ωB97M-V/SMD//B3LYP-D4 gives hydrolytic cleavage of the silicon–germanium bond of the SiGe model compound SiH(GeH₃)(OH)-GeH₃ by H2O in an aqueous medium (direct mechanism in pure water, no adduct, 3 extra explicit H2O) (remark: this method missed its lab check; the change with temperature is unreliable; ωB97M-V's barriers for Ge and SiGe are far above those from measured etch rates) a Gibbs energy barrier at 80 °C (largest rise from the reactants or any minimum reached first) of 92.1 kJ/mol, a log10 of the Eyring rate per bond in s⁻¹ (80 °C, in pure water) of -0.8, a Gibbs energy barrier at 160 °C (largest rise from the reactants or any minimum reached first) of 105.7 kJ/mol and a log10 of the Eyring rate per bond in s⁻¹ (160 °C, in pure water) of 0.2.
ωB97M-V/SMD//B3LYP-D4 predicts that the aqueous cleavage of the Si-O bond of SiF3-OSiH3 (a cluster model of SiO2) by HO2⁻ (keeping its O-O bond) (3 further explicit waters, etchant at 1 mol/L, associative path) (remark: this method missed its lab check; the change with temperature is unreliable) has a Gibbs energy barrier at 80 °C (largest rise from the reactants or any minimum reached first, even off the path) of 64.3 kJ/mol and a log10 of the Eyring rate per bond in s⁻¹ (80 °C, 1 mol/L of etchant) of 3.4.
ωB97M-V/SMD//B3LYP-D4 predicts that F⁻-induced scission of the Si-Cl bond of the halogen-etched Si model cluster Si(SiH₃)₃-Cl in water (plus 2 explicit H2O, etchant conc. 1 M, proceeding associatively) (remark: this method missed its lab check; the change with temperature is unreliable; rough, as its top isn't a saddle) has a Gibbs energy barrier at 80 °C (largest rise from the reactants or any minimum reached first) of 42.2 kJ/mol and a log10 of the Eyring rate per bond in s⁻¹ (80 °C, 1 mol/L of etchant) of 6.6.
ωB97M-V/SMD//B3LYP-D4 gives the aqueous cleavage of the Al-N bond of [Al(OH)3-NH2]⁻ (a cluster model of AlN in an alkali) by OH⁻ (3 further explicit waters, etchant at 1 mol/L, hydrolysis) (remark: this method missed its lab check; the change with temperature is unreliable; continuum solvation is poor at so high a charge; the metal has fewer neighbors than in many solids, so may react far more easily than its film; the metal may hold too few waters; ωB97M-V's barriers on metals are below measured ones) a Gibbs energy barrier at 80 °C (largest rise from the reactants or any minimum reached first) of 7.3 kJ/mol and a log10 of the Eyring rate per bond in s⁻¹ (80 °C, 1 mol/L of etchant) of 11.8.
ωB97M-V/SMD//B3LYP-D4 gives the oxidation of the Ge–Ge bond in the germanium cluster model GeH(GeH₃)F–GeH₃ by HO₂⁻ in aqueous solution (stepwise oxidation mechanism, 3 additional explicit waters, etchant concentration 1 mol/L) (remark: this method missed its lab check; the change with temperature is unreliable; ωB97M-V's barriers for Ge and SiGe are far above those from measured etch rates) a Gibbs energy barrier at 80 °C (largest rise from the reactants or any minimum reached first) of 89.7 kJ/mol and a log10 of the Eyring rate per bond in s⁻¹ (80 °C, 1 mol/L of etchant) of -0.4.
ωB97M-V/SMD//B3LYP-D4 predicts that H₂SO₄-induced Si–O bond scission in Si(CH₃)(OH)₂–OSiH₃ (low-k OSG cluster model) in water (associative mechanism, 3 additional explicit waters, preformed etchant complex at 1 mol/L) (remark: this method missed its lab check; the change with temperature is unreliable) has a Gibbs energy barrier at 80 °C (largest rise from the reactants or any minimum reached first) of 92.1 kJ/mol, a log10 of the Eyring rate per bond in s⁻¹ (80 °C, 1 mol/L of preassociated etchant) of -0.8, a Gibbs energy barrier at 160 °C (largest rise from the reactants or any minimum reached first) of 107.6 kJ/mol and a log10 of the Eyring rate per bond in s⁻¹ (160 °C, 1 mol/L of preassociated etchant) of 0.0.
ωB97M-V/SMD//B3LYP-D4 gives the aqueous-phase reaction of H2O with Si(SiH₃)₂(OH)-SiH₃ (Si cluster model) that breaks the Si-Si bond (direct mechanism in pure water, no adduct, 2 extra explicit H2O) (remark: this method missed its lab check; the change with temperature is unreliable) a Gibbs energy barrier at 80 °C (largest rise from the reactants or any minimum reached first) of 129.5 kJ/mol, a log10 of the Eyring rate per bond in s⁻¹ (80 °C, in pure water) of -6.3, a Gibbs energy barrier at 160 °C (largest rise from the reactants or any minimum reached first) of 144.3 kJ/mol and a log10 of the Eyring rate per bond in s⁻¹ (160 °C, in pure water) of -4.4.
ωB97M-V/SMD//B3LYP-D4 gives Ge–Si bond cleavage by aqueous OH⁻ in Ge(OSiH₃)₂(SiH₃)-SiH₃ (a cluster model of SiGe beneath its native oxide) (plus 3 explicit H2O, etchant conc. 1 M, proceeding associatively) (remark: this method missed its lab check; the change with temperature is unreliable; rough, as its top isn't a saddle; ωB97M-V's barriers for Ge and SiGe are far above those from measured etch rates) a Gibbs energy barrier at 80 °C (largest rise from the reactants or any minimum reached first) of 79.4 kJ/mol and a log10 of the Eyring rate per bond in s⁻¹ (80 °C, 1 mol/L of etchant) of 1.1.
ωB97M-V/SMD//B3LYP-D4 predicts that the aqueous cleavage of the Ti-O bond of TiF3-OTi(OH)3 (a cluster model of TiO2) by H3PO4 (3 further explicit waters, etchant at 1 mol/L, a path on which the metal first binds the new group) (remark: this method missed its lab check; the change with temperature is unreliable; the metal has fewer neighbors than in many solids, so may react far more easily than its film; the metal may hold too few waters; ωB97M-V's barriers on metals are below measured ones; forms with a further bridge, which can be much lower, were left out) has a Gibbs energy barrier at 80 °C (largest rise from the reactants or any minimum reached first) of 36.9 kJ/mol, a log10 of the Eyring rate per bond in s⁻¹ (80 °C, 1 mol/L of etchant) of 7.4, a Gibbs energy barrier at 160 °C (largest rise from the reactants or any minimum reached first) of 38.8 kJ/mol and a log10 of the Eyring rate per bond in s⁻¹ (160 °C, 1 mol/L of etchant) of 8.3.
ωB97M-V/SMD//B3LYP-D4 predicts that the aqueous cleavage of the Si-N bond of Si(NH2)3-NHSiF3 (a cluster model of silicon nitride) by acid hydrolysis with H3O⁺ (3 further explicit waters, etchant at 1 mol/L, associative path) (remark: this method missed its lab check; the change with temperature is unreliable; probably overstates the barrier, as another protonated group would leave first; ωB97M-V's Si-N barriers are far below those from measured etch rates) has a Gibbs energy barrier at 80 °C (largest rise from the reactants or any minimum reached first) of 110.9 kJ/mol, a log10 of the Eyring rate per bond in s⁻¹ (80 °C, 1 mol/L of etchant) of -3.5, a Gibbs energy barrier at 160 °C (largest rise from the reactants or any minimum reached first) of 112.8 kJ/mol and a log10 of the Eyring rate per bond in s⁻¹ (160 °C, 1 mol/L of etchant) of -0.6.
ωB97M-V/SMD//B3LYP-D4 predicts that the aqueous cleavage of the Si-C bond of Si(OH)3-CH=CH2 (a cluster model of a low-k film, as made or after a plasma) by water (direct mechanism in pure water, no adduct, 3 extra explicit H2O) (remark: this method missed its lab check; the change with temperature is unreliable; a lower path may exist) has a Gibbs energy barrier at 80 °C (largest rise from the reactants or any minimum reached first) of 175.8 kJ/mol, a log10 of the Eyring rate per bond in s⁻¹ (80 °C, in pure water) of -13.1, a Gibbs energy barrier at 160 °C (largest rise from the reactants or any minimum reached first) of 190.1 kJ/mol and a log10 of the Eyring rate per bond in s⁻¹ (160 °C, in pure water) of -10.0.
ωB97M-V/SMD//B3LYP-D4 predicts that the reaction of the SiGe model cluster Si(GeH₃)(OH)₂-GeH₃ with OH⁻ and N(CH₃)₄⁺ in water that breaks the Si–Ge bond (associative mechanism, 3 additional explicit waters, preformed etchant complex at 1 mol/L) (remark: this method missed its lab check; the change with temperature is unreliable; ωB97M-V's barriers for Ge and SiGe are far above those from measured etch rates) has a Gibbs energy barrier at 80 °C (largest rise from the reactants or any minimum reached first) of 52.4 kJ/mol and a log10 of the Eyring rate per bond in s⁻¹ (80 °C, 1 mol/L of preassociated etchant) of 5.1.
ωB97M-V/SMD//B3LYP-D4 predicts that H₂O₂-mediated Ga–O bond scission in the Ga₂O₃ model cluster Ga(OH)F(H₂O)-OGa(OH)₂(H₂O) in water without cleavage of the etchant's O–O bond (with 3 extra explicit water molecules and 1 M etchant, route where the new group first attaches to the metal) (remark: this method missed its lab check; the change with temperature is unreliable; the metal has fewer neighbors than in many solids, so may react far more easily than its film; the metal may hold too few waters; ωB97M-V's barriers on metals are below measured ones; forms with a further bridge, which can be much lower, were left out) has a Gibbs energy barrier at 80 °C (largest rise from the reactants or any minimum reached first) of 55.0 kJ/mol and a log10 of the Eyring rate per bond in s⁻¹ (80 °C, 1 mol/L of etchant) of 4.7.
ωB97M-V/SMD//B3LYP-D4 predicts that the aqueous cleavage of the Ga-O bond of Ga(OH)2(H2O)-OIn(OH)2(H2O) (a cluster model of an oxide of In, Ga, Zn or Sn, such as IGZO or ITO) by HF with H3O⁺ (microsolvated by 3 additional H2O, c(preassociated etchant) = 1 mol/L, entering ligand first adds to the metal center) (remark: this method missed its lab check; the change with temperature is unreliable; the metal has fewer neighbors than in many solids, so may react far more easily than its film; the metal may hold too few waters; ωB97M-V's barriers on metals are below measured ones; forms with a further bridge, which can be much lower, were left out) has a Gibbs energy barrier at 80 °C (largest rise from the reactants or any minimum reached first) of 58.0 kJ/mol and a log10 of the Eyring rate per bond in s⁻¹ (80 °C, 1 mol/L of preassociated etchant) of 4.3.
ωB97M-V/SMD//B3LYP-D4 predicts that the breaking of the Si-O bond in a cluster model of SiO₂, Si(OSiH₃)(OH)₂-OSiH₃, on reaction with HF in the aqueous phase (plus 4 explicit H2O, etchant conc. 1 M, proceeding associatively) (remark: this method missed its lab check; the change with temperature is unreliable) has a Gibbs energy barrier at 80 °C (largest rise from the reactants or any minimum reached first) of 72.3 kJ/mol and a log10 of the Eyring rate per bond in s⁻¹ (80 °C, 1 mol/L of etchant) of 2.2.
ωB97M-V/SMD//B3LYP-D4 gives Si(CH₃)₂(OH)–OSiH₃ + H₃O⁺(aq) (Si–O acid hydrolysis, low-k OSG cluster model) (plus 3 explicit H2O, etchant conc. 1 M, proceeding associatively) (remark: this method missed its lab check; the change with temperature is unreliable; probably too high, as the hydronium must stay beside the bond) a Gibbs energy barrier at 80 °C (largest rise from the reactants or any minimum reached first) of 111.5 kJ/mol, a log10 of the Eyring rate per bond in s⁻¹ (80 °C, 1 mol/L of etchant) of -3.6, a Gibbs energy barrier at 160 °C (largest rise from the reactants or any minimum reached first) of 127.6 kJ/mol and a log10 of the Eyring rate per bond in s⁻¹ (160 °C, 1 mol/L of etchant) of -2.4.
ωB97M-V/SMD//B3LYP-D4 predicts that the aqueous cleavage of the Si-N bond of Si(NHSiH3)F2-NHSiH3 (a cluster model of silicon nitride) by HF (3 further explicit waters, etchant at 1 mol/L, associative path) (remark: this method missed its lab check; the change with temperature is unreliable; ωB97M-V's Si-N barriers are far below those from measured etch rates) has a Gibbs energy barrier at 80 °C (largest rise from the reactants or any minimum reached first) of 50.6 kJ/mol and a log10 of the Eyring rate per bond in s⁻¹ (80 °C, 1 mol/L of etchant) of 5.4.
ωB97M-V/SMD//B3LYP-D4 predicts that the aqueous cleavage of the Si-N bond of Si(NH2)2(OH)-NHSiH3 (a cluster model of silicon nitride) by water (helped by ethylenediamine) (3 further explicit waters, etchant at 1 mol/L, associative path) (remark: this method missed its lab check; the change with temperature is unreliable; ωB97M-V's Si-N barriers are far below those from measured etch rates) has a Gibbs energy barrier at 80 °C (largest rise from the reactants or any minimum reached first) of 78.2 kJ/mol and a log10 of the Eyring rate per bond in s⁻¹ (80 °C, 1 mol/L of etchant) of 1.3.
ωB97M-V/SMD//B3LYP-D4 predicts that aqueous-phase Ge–H scission of Ge(OH)₃-H by the HF₂⁻ ion (plus 3 explicit H2O, etchant conc. 1 M, proceeding associatively) (remark: this method missed its lab check; the change with temperature is unreliable; ωB97M-V's barriers for Ge and SiGe are far above those from measured etch rates) has a Gibbs energy barrier at 80 °C (largest rise from the reactants or any minimum reached first) of 122.9 kJ/mol and a log10 of the Eyring rate per bond in s⁻¹ (80 °C, 1 mol/L of etchant) of -5.3.
ωB97M-V/SMD//B3LYP-D4 predicts that Si nitride Si-N bond cleavage by OH⁻ (Si(NH₂)₃-N(SiH₃)₂ cluster, aqueous phase) (plus 3 explicit H2O, etchant conc. 1 M, proceeding associatively) (remark: this method missed its lab check; the change with temperature is unreliable; ωB97M-V's Si-N barriers are far below those from measured etch rates) has a Gibbs energy barrier at 80 °C (largest rise from the reactants or any minimum reached first) of 71.9 kJ/mol and a log10 of the Eyring rate per bond in s⁻¹ (80 °C, 1 mol/L of etchant) of 2.2.
ωB97M-V/SMD//B3LYP-D4 predicts that the aqueous cleavage of the Si-O bond of Si(CH2NH2)(OH)2-OSiH3 (a cluster model of a low-k film or a silane's monolayer) by F⁻ (plus 3 explicit H2O, etchant conc. 1 M, proceeding associatively) (remark: this method missed its lab check; the change with temperature is unreliable) has a Gibbs energy barrier at 80 °C (largest rise from the reactants or any minimum reached first) of 50.0 kJ/mol and a log10 of the Eyring rate per bond in s⁻¹ (80 °C, 1 mol/L of etchant) of 5.5.
ωB97M-V/SMD//B3LYP-D4 predicts that the aqueous oxidation of the Si-Si bond of Si(OSiH3)3-SiH3 (a cluster model of silicon under its native oxide) by HO2⁻ (stepwise oxidation mechanism, 3 additional explicit waters, etchant concentration 1 mol/L) (remark: this method missed its lab check; the change with temperature is unreliable; rough, as its top isn't a saddle) has a Gibbs energy barrier at 80 °C (largest rise from the reactants or any minimum reached first) of 47.0 kJ/mol and a log10 of the Eyring rate per bond in s⁻¹ (80 °C, 1 mol/L of etchant) of 5.9.
ωB97M-V/SMD//B3LYP-D4 predicts that aqueous Si-O scission with HF₂⁻ as the etching species (Si(OH)₃-OSiH₃ cluster for SiO₂) (plus 2 explicit H2O, etchant conc. 1 M, proceeding associatively) (remark: this method missed its lab check; the change with temperature is unreliable) has a Gibbs energy barrier at 80 °C (largest rise from the reactants or any minimum reached first) of 51.3 kJ/mol and a log10 of the Eyring rate per bond in s⁻¹ (80 °C, 1 mol/L of etchant) of 5.3.
ωB97M-V/SMD//B3LYP-D4 predicts that the aqueous oxidation of the Si-H bond of Si(OSiH3)(SiH3)2-H (a cluster model of silicon's native oxide) by H2O2 (stepwise oxidation mechanism, 3 additional explicit waters, etchant concentration 1 mol/L) (remark: this method missed its lab check; the change with temperature is unreliable) has a Gibbs energy barrier at 80 °C (largest rise from the reactants or any minimum reached first) of 140.1 kJ/mol and a log10 of the Eyring rate per bond in s⁻¹ (80 °C, 1 mol/L of etchant) of -7.9.